According to HSE, GaO4Ta(110) surface (I4_1md) (11.6 Å film) has a mean nearest-neighbor separation of 1.904 Å, a separation of the film's two opposite outermost atomic planes of 11.27 Å and a shortest nearest-neighbor distance of 1.838 Å.
According to GGA-PBEsol, Se(110) surface (Cmcm) (8.7 Å film) has a mean nearest-neighbor separation of 2.510 Å, a separation of the film's two opposite outermost atomic planes of 7.242 Å and a shortest nearest-neighbor distance of 2.474 Å.